We ran r2SCAN+rVV10//rev-vdW-DF2 on HCN* dissociation to CN* + H* at the (211) surface of iridium (remark: not checked against measurements) and found that its Δ_rE for separately adsorbed species is -0.54 eV. When the surface step cyclo[CH(SiH2)CHCHCHCH]* → (Cp)* + SiH2* on the Si-terminated C54-TiSi2(111) surface is calculated with RPBE//rev-vdW-DF2 (remark: not checked against measurements; the surface itself rearranges), the Δ_rE for separately adsorbed species is -0.20 eV. When dissociation of adsorbed Co(CH3N(CH2)CH2CH2N(CH3)CH3) into adsorbed Co and adsorbed CH3N(CH2)CH2CH2N(CH3)CH3 on Co/Si-terminated CoSi(100) is calculated with r2SCAN+rVV10//rev-vdW-DF2 (remark: this method puts whole depositions too far uphill; the energy of spin polarization is rev-vdW-DF2's; the slab's lower magnetic state isn't used), the Δ_rE for separately adsorbed species is 0.96 eV. When H loss from CH3CH2CH2CH* to give CH3CH2CH2C* and H* on the Si-terminated (210) facet of TiSi (axis convention b < c < a) is calculated with rev-vdW-DF2 (remark: not checked against measurements), the Δ_rE for separately adsorbed species is 0.39 eV. We ran r2SCAN on r2SCAN+rVV10 geometries on the reaction Si-O + HCl → Si-Cl + H-O of one molecule with one Si-O bond in amorphous organosilicate dielectric (SiCOH) averaging 0.67 methyl groups per silicon atom (simulated as Si27C18O45H54) (at one 1.63 Å bond picked for a low transition state, with the attacked Si bonded to 3 O and 1 C, and the leaving O to 2 Si at an angle of 140° to the bond) (remark: the same calculation in r2SCAN+rVV10 missed its lab check on reaction energies; the glass is a bond-switching model) and found that its ΔE_rxn (vs. free molecule + empty glass, negative = favourable) is -0.02 eV. We ran ωB97M-V//r2SCAN+rVV10 on the reaction O-H* + HfCp(NMe2)3 → O-Hf(C5H5)(NMe2)2* + HNMe2 (HfCp(NMe2)3 = (cyclopentadienyl)tris(dimethylamido)hafnium) at a full inhibitor layer of methanethiol (bound by MeSH + OH* → CH3S* + H2O; 3.3 per nm²) on amorphous HfO2 with 6.7×10¹⁴ OH/cm² (1.19 nm² cell) (remark: not checked against measurements; a spectator ligand has slipped on or left its metal; one patch of a glass that a learned potential made) and found that its reaction energy to the adsorbed products, relative to the separated reactants is -0.64 eV. We ran r2SCAN on r2SCAN+rVV10 geometries on the reaction Si-N + HF → Si-F + H-N of one molecule with one Si-N bond in amorphous Si3N4 (at one 1.66 Å bond picked for a low transition state, with the attacked Si bonded to 4 N, and the leaving N to 3 Si at angles of 113° and 121° to the bond) (remark: the same calculation in r2SCAN+rVV10 missed its lab check on reaction energies; a learned potential made the glass; the attacked bond doesn't fully break) and found that its ΔE_rxn (vs. free molecule + empty glass, negative = favourable) is -1.53 eV. When the reaction C2H5O* + H* → EtOH at a full inhibitor layer of ethanol (bound by EtOH + OH* → C2H5O* + H2O; 3.4 per nm²) on amorphous SiO2 with 4.1×10¹⁴ OH/cm² (1.45 nm² cell) is calculated with ωB97M-V//r2SCAN+rVV10 (remark: r2SCAN+rVV10 missed its lab check on layers' densities and losses; one patch of a glass that a learned potential made; the slab has a lower form), the E_rxn, separated final state is 2.23 eV. We ran RPBE//rev-vdW-DF2 on Ni–ring bond cleavage on Si-terminated NiSi2(111) (Ni(cyclo[CCHCHCHCH])(CH2CHCH2)* → Ni(CH2CHCH2)* + cyclo[CCHCHCHCH]*) (remark: this method puts whole depositions too far uphill) and found that its Δ_rE for separately adsorbed species is -0.69 eV. When the elementary step CHC* + O* → C2* + OH* on Cu(111) is calculated with rev-vdW-DF2 (remark: not checked against measurements), the Δ_rE for separately adsorbed species is -0.01 eV. When the reaction Mo(C6H6)2 → Mo(C6H6)* + C6H6 at a full inhibitor layer of (dimethylamino)trimethylsilane (bound by SiMe3(NMe2) + H* → SiC3H9* + C2H7N; 2.7 per nm²), less one molecule per cell, on amorphous Al2O3 with 7.2×10¹⁴ OH/cm² (1.11 nm² cell) is calculated with rev-vdW-DF2//r2SCAN+rVV10 (remark: not checked against measurements; a structure isn't fully relaxed; one patch of a glass that a learned potential made; the slab has a lower form), the reaction energy from the separated reactants to the separated products is 1.41 eV. We ran r2SCAN+rVV10//rev-vdW-DF2 on the reaction Ru(acac)3* + O* → Ru(CH3C(O)CHC(CH2)O)(acac)2* + OH* on Ru(10-15) (acac: acetylacetonate) (remark: this method puts whole depositions too far uphill) and found that its Δ_rE for separately adsorbed species is -0.46 eV.